Simulation summary

| compound | case | theory | forming H–F bond length [Å] | Mayer bond order of the developing hydrogen–fluorine bond |
|---|---|---|---|---|
| TS(AlF$_{3}$ + SiH$_{4}$ → Al(SiH$_{3}$)F$_{2}$ + HF, gas-phase silylation) | reaction path with 2S+1 = 1 | ωB97X-D3(BJ) | 1.09 | 0.55 |